Simulation summary

Q: What does rev-vdW-DF2 give for the Nb_Co defect 3.0 Å beneath the Co/Si-terminated (100) surface of CoSi?
A: The signed vertical distance of Nb above the clean slab's top atoms is -2.59 Å, the deviation of the niobium atom from the regular lattice position is 0.47 Å, the minimum Nb–Si interatomic distance is 2.48 Å, the minimum Nb–Co interatomic distance is 2.53 Å, the net Bader charge of Nb is 0.89 e and the maximal displacement magnitude among host atoms is 0.78 Å.

Q: What does rev-vdW-DF2 give for Nb substituting for one Al atom at a depth of 2.3 Å in Al-terminated θ-CuAl2(001)?
A: The signed vertical distance of Nb above the clean slab's top atoms is -2.24 Å, the deviation of the niobium atom from the regular lattice position is 0.11 Å, the minimum Nb–Cu interatomic distance is 2.67 Å, the minimum Nb–Al interatomic distance is 2.74 Å, the net Bader charge of Nb is 0.27 e and the maximal displacement magnitude among host atoms is 0.38 Å.

Task: estimate the rev-vdW-DF2 result for the Nb_Ni substitutional defect 0.7 Å beneath the Ni-terminated (100) surface of δ-Ni2Si (lattice constants ordered b < a < c) (remark: a host atom moved far off its site).
Answer: signed vertical distance of Nb above the clean slab's top atoms -0.67 Å, deviation of the niobium atom from the regular lattice position 0.57 Å, minimum Nb–Ni interatomic distance 2.40 Å, minimum Nb–Si interatomic distance 2.53 Å, net Bader charge of Nb 1.00 e and maximal displacement magnitude among host atoms 1.28 Å